We ran rev-vdW-DF2 on CdPb4S3Se2 in I4/mmm (remark: doubtful: it includes the strain energy of another functional's geometry) and found that its formation energy is -0.62 eV per atom.

We ran LDA on Ca₂RuBiO₆ (calcium ruthenium bismuth oxide) in No. 12 (remark: doubtful) and found that its formation energy is -2.29 eV per atom.

We ran r²SCAN on Ru3Cu2Al5 in P2/m and found that its formation energy is -0.64 eV per atom.

When C₂₈H₃₂HgO₉ in No. 5 is calculated with r²SCAN+D4 (remark: doubtful: it includes the strain energy of another functional's geometry), the formation energy is -0.34 eV per atom.

When BaLaFe₄O₇ (barium lanthanum iron oxide) in No. 82 is calculated with GGA-PBEsol, the formation energy is -1.80 eV per atom.

We ran GGA-PBEsol on Sc5Co4Si in P4/mmm and found that its formation energy is -0.42 eV per atom.

When Zr₂TaMoGe₂ (zirconium tantalum molybdenum germanide) in No. 26 is calculated with OFR2 (remark: doubtful: it includes the strain energy of another functional's geometry), the formation energy is -0.69 eV per atom.

When the Fe-Ru-Ga compound FeRuGa in No. 8 is calculated with MACE-MPA-0 (machine-learned potential) (remark: not the ground state), the formation energy is -0.12 eV per atom.

When Pb₂Sn₆Se₇S in No. 8 is calculated with HSE, the formation energy is -0.45 eV per atom.

We ran LDA on TiV2NiSi2 in R-3m (remark: doubtful: it includes the strain energy of another functional's geometry) and found that its formation energy is -0.03 eV per atom.

We ran GGA-PBEsol on YNiAg in Pmma and found that its formation energy is -0.30 eV per atom.

When Mo₄SiC₂P in No. 187 is calculated with r²SCAN, the formation energy is -0.16 eV per atom.